First-principles data

compound	system	theory	remark	Y seg. energy vs. mid-slab position (favourable when negative) [eV per Y]
a free-standing (010) film of 6 cation layers cut from polar orthorhombic (Pca21) Hf0.5Zr0.5O2	polar axis c, Hf and Zr in alternate planes, 2×1 cell, bare, doped with 2 Y for Hf and 1 O vacancy per 53 Å² cell, dopants in the second cation layer	PBEsol on r²SCAN+rVV10 geometries	the same calculation in r2SCAN+rVV10 missed its lab check; includes a move of the O vacancy to the surface; includes a rearrangement of a face with the dopants in the middle	0.094